First-principles data

| crystal | symmetry | case | expt. | functional | result |
|---|---|---|---|---|---|
| O₆ScTaTi | Cmmm | - | - | r2SCAN meta-GGA | volume 11.3 Å³/atom |
| IInTe | Pmmn | - | - | r2SCAN with spin-orbit coupling | spin splitting at the valence edge in r2SCAN 0.000 meV; Rashba coefficient of the valence edge in r2SCAN 0.00 eV Å; spin splitting at the conduction edge in r2SCAN 0.000 meV; Rashba coefficient of the conduction edge in r2SCAN 0.00 eV Å; valley splitting of the valence edge in r2SCAN 0.000 meV |
| CaNi₂P₂ | I4/mmm | - | - | r2SCAN, from the Fermi surface | mean plasma frequency 4.74 eV |
| As₂CaNb₂P | P3̄m1 | - | - | DFT (PBE) | volume 19.7 Å³/atom |
| Cu₂NaP₂Sr | P3̄m1 | - | - | DFT (PBEsol) | phonon-limited resistivity at 300 K along the best direction 8.99 μΩ cm; ratio of the highest to the lowest resistivity by direction 244.68; phonon-limited resistivity at 77 K by Ziman's formula 1.62 μΩ cm; rise of the phonon-limited resistivity with temperature at 300 K 0.39 % per K; Drude lifetime of the electrons at 300 K 24.4 fs; plasma energy in PBEsol 3.86 eV |
| I₃LiRu₂Y₂ | P2₁/m | - | - | r2SCAN+rVV10 | density 5.54 g/cm³; cohesive energy 4.47 eV/atom; states at Fermi level 0.362 per eV per atom |
| chromium(II) sulfide (CrS) | P6₃/mmc | - | - | HSE06 hybrid DFT | calculated band gap 0.00 eV |
| Ag₂Al₇Y₃ | R3̄m | - | - | anisotropic Eliashberg theory in PBEsol | superconducting temperature by anisotropic Eliashberg theory 0.0 K |
| Br₆Cs₂LiPr | Fm3̄m | - | - | r2SCAN+rVV10 | formation energy -2.08 eV/atom |
| LiI·H2O | Pmma | - | - | rev-vdW-DF2 | volume 15.8 Å³/atom |
| CClNPbS | Pnma | - | - | r2SCAN+rVV10 | lowest optical vibration 28 cm⁻¹; highest vibration at Γ, with the longitudinal shift 2131 cm⁻¹; total width of the hyperbolic ranges 152 cm⁻¹; lowest polar vibration 57 cm⁻¹ |
| RaNiO3 | P63/mmc | temperature: 300 | - | Boltzmann equation in r2SCAN+U | mean lattice thermal conductivity at 300 K by the Boltzmann equation in r2SCAN+U 21.61 W/(m K) |
| Rb4(N3)3I | Im-3 | - | - | PBEsol, harmonic | lowest optical phonon at Γ (negative if imaginary) by PBEsol 46 cm⁻¹; highest phonon at Γ without the LO shift by PBEsol 2092 cm⁻¹; lowest phonon among the waves that double the cell (negative if imaginary) by PBEsol 38 cm⁻¹; most imaginary phonon (negative, or 0 if there is none) by PBEsol 0 cm⁻¹; top of the phonon spectrum by PBEsol 2116 cm⁻¹; mean phonon frequency by PBEsol 405 cm⁻¹ |
| RbGa3Ge3Te2 | Amm2 | - | - | r2SCAN meta-GGA | volume 28.1 Å³/atom |
| LiMnSb | P6₃mc | - | - | r2SCAN+rVV10 | formation energy -0.40 eV/atom |
| C₂InNaO₆ | Pbca | - | - | HSE06 hybrid DFT | calculated least direct gap 5.63 eV; density 3.63 g/cm³ |
| Ca₄Pt₃ | P4/mmm | wavelength: 633, thickness: 10 | - | DFT (PBEsol) | chroma C* 24; share of sunlight that a flat surface absorbs 36 %; transmittance of daylight through a film 10 nm thick 46 %; width of the hyperbolic range of photon energy 0.00 eV; contrast of the reflectance between polarisations at 633 nm 2 points |
| AlAsO4 | Cmmm | - | - | r2SCAN meta-GGA | electron effective mass 0.34 m_e |
| ClNb₂S₄Sb₃ | P6̄m2 | - | - | vdW-DF-cx | volume 21.5 Å³/atom |
| TlCl | Cmmm | - | TlCl (cubic, Pm-3m): formation enthalpy = -204 kJ/mol (298 K) | r2SCAN+rVV10 | formation energy -1.18 eV/atom |
| BaMg₂Si₂ | I4/mmm | - | - | r2SCAN meta-GGA | resistivity at 300 K of a square wire 8 nm wide in r2SCAN 124.4 μΩ cm |
| Bi₃I₃Ir₂ | R32 | - | - | r2SCAN with spin-orbit coupling | band gap by r2SCAN with spin-orbit coupling 0.00 eV; topological band gap by r2SCAN 0.00 eV |
| Ca₂Sb₂Sr | P3̄m1 | - | - | r2SCAN+rVV10 | hole mass in the heaviest direction 1.83 mₑ; holes' distance to the next band at their edge 0.48 eV; electrons' least distance to the next band, among the states near their edge 0.80 eV; holes' least distance to the next band, among the states near their edge 0.37 eV; distance from the electrons' edge to the other spin's 0.00 eV; distance from the holes' edge to the other spin's 0.00 eV |
| HfS₆Sn₂ | P3̄m1 | - | - | r2SCAN+rVV10 | electron effective mass 0.58 m_e |
| manganese tungstate (MnWO₄) | P2/c | - | density = 7.1 g/cm³ (huebnerite) | r2SCAN meta-GGA | density 7.35 g/cm³; energy above competing phases -91 meV/atom; cohesive energy 6.06 eV/atom |
| Th3Be2Si3F | P-62m | - | - | r2SCAN meta-GGA | density 7.52 g/cm³; cohesive energy 5.58 eV/atom; states at Fermi level 0.435 per eV per atom |
| NaAgIn4Sn | P4/mmm | - | - | anisotropic Eliashberg theory in PBEsol | superconducting temperature by anisotropic Eliashberg theory 2.8 K |
| CsGaI₂O | Pbcm | - | - | HSE06 hybrid DFT | calculated band gap 3.90 eV |
| B₃CNb₅ | Cmcm | - | - | r2SCAN meta-GGA | formation energy -0.69 eV/atom |
| CaMgPb | P4/nmm | temperature: 300 | - | scattering in proportion to the density of states in PBE with spin-orbit coupling | Seebeck coefficient without doping at 300 K, with scattering in proportion to the density of states 8 μV/K |
| Cu₂PTi | Cmcm | - | - | r2SCAN meta-GGA | volume 12.7 Å³/atom |
| Br₄SeW | P2₁ | - | - | HSE06 with spin-orbit coupling | spin splitting at the conduction edge in HSE06 35 meV; band gap with spin-orbit coupling in HSE06 1.89 eV; spin splitting at the valence edge in HSE06 153 meV; excess of the least direct gap over the band gap with spin-orbit coupling in HSE06 0.08 eV; valley splitting of the valence edge in HSE06 153 meV |